First-principles data

C54 TiSi2 (Fddd), (100) surface, 6.0 Å film
functional: DFT-PBEsol
mean distance to the nearest neighbour: 2.471 Å
distance between the film's outermost nuclei: 4.678 Å
shortest distance between two atoms: 2.436 Å

(110)-oriented L10 NiPt surface (P4/mmm, no. 123), 11.5 Å slab
functional: DFT-PBE
mean distance to the nearest neighbour: 2.607 Å
distance between the film's outermost nuclei: 9.566 Å
shortest distance between two atoms: 2.575 Å

(110)-oriented tetragonal TaMo2SbN2 surface (P4mm, no. 99), 6.5 Å slab
functional: DFT-PBEsol
mean distance to the nearest neighbour: 2.068 Å
distance between the film's outermost nuclei: 7.896 Å
shortest distance between two atoms: 1.809 Å

MoGe2 (Pnma), (001) surface, 4.3 Å film
functional: DFT-PBEsol
mean distance to the nearest neighbour: 2.523 Å
distance between the film's outermost nuclei: 2.484 Å
shortest distance between two atoms: 2.520 Å

(100)-oriented monoclinic TiMo5 surface (P2/m, no. 10), 8.3 Å slab
functional: DFT-PBE
mean distance to the nearest neighbour: 2.585 Å
distance between the film's outermost nuclei: 6.866 Å
shortest distance between two atoms: 2.459 Å

(10-10)-oriented 4H-ZnS surface, 16.7 Å slab
functional: DFT-PBE
mean distance to the nearest neighbour: 2.307 Å
distance between the film's outermost nuclei: 15.98 Å
shortest distance between two atoms: 2.184 Å

(001)-oriented orthorhombic Ca3NAs surface (Pnma, no. 62), 13.3 Å slab
functional: DFT-PBEsol
mean distance to the nearest neighbour: 2.463 Å
distance between the film's outermost nuclei: 12.27 Å
shortest distance between two atoms: 2.208 Å

hexagonal ordered GaTe0.5Se0.5 (P6_3mc, no. 186), two-dimensional crystal, 4-layer stack
functional: r2SCAN+D3(BJ)
mean distance to the nearest neighbour: 2.496 Å
height between the outermost atoms: 29.52 Å
mean spacing of the layers: 8.227 Å

fluorite-type PtAl2 (Fm-3m), (110) surface, 10.4 Å film
functional: DFT-PBEsol
mean distance to the nearest neighbour: 2.509 Å
distance between the film's outermost nuclei: 8.163 Å
shortest distance between two atoms: 2.496 Å

(010)-oriented C54 TiGe2 surface (Fddd, no. 70), 10.8 Å slab
functional: DFT-PBE
mean distance to the nearest neighbour: 2.626 Å
distance between the film's outermost nuclei: 9.905 Å
shortest distance between two atoms: 2.576 Å

(010)-oriented monoclinic Ag2CuSn surface (Pm, no. 6), 6.9 Å slab
functional: DFT-PBEsol
mean distance to the nearest neighbour: 2.735 Å
distance between the film's outermost nuclei: 4.914 Å
shortest distance between two atoms: 2.629 Å

(110)-oriented cubic V surface (Im-3m, no. 229), 10.5 Å slab
functional: DFT-PBEsol
mean distance to the nearest neighbour: 2.484 Å
distance between the film's outermost nuclei: 8.111 Å
shortest distance between two atoms: 2.466 Å

(001)-oriented monoclinic Ni3Se4 surface, 5.3 Å slab
functional: DFT-r2SCAN
mean distance to the nearest neighbour: 2.224 Å
distance between the film's outermost nuclei: 4.458 Å
shortest distance between two atoms: 2.191 Å

(100)-oriented orthorhombic ScVAlAs surface (Pmn2_1, no. 31), 3.7 Å slab
functional: DFT-PBEsol
mean distance to the nearest neighbour: 2.537 Å
distance between the film's outermost nuclei: 2.994 Å
shortest distance between two atoms: 2.496 Å

(100)-oriented tetragonal BaMgSi surface (P4/nmm, no. 129), 6.9 Å slab
functional: DFT-r2SCAN
mean distance to the nearest neighbour: 2.910 Å
distance between the film's outermost nuclei: 4.842 Å
shortest distance between two atoms: 2.600 Å

(10-10)-oriented trigonal CuAl3 surface (P-3m1, no. 164), 4.8 Å slab
functional: DFT-PBEsol
mean distance to the nearest neighbour: 2.554 Å
distance between the film's outermost nuclei: 2.775 Å
shortest distance between two atoms: 2.489 Å